amorphous SiO2 with 4.1 OH per nm², C atom (in a molecule with no bond to the surface; bonded to 3 H and C) of intact adsorbed HexSH, coverage 0.69 per nm² | r2SCAN ΔSCF on r2SCAN+rVV10 geometries (remark: its lab check passed, but had no case like this; one small patch, and a learned potential made the glass; the surface is metastable, as it has a lower form) | C 1s binding energy (referenced to the vacuum level of the adsorbate-free surface, calibrated to one measured line) 289.57 eV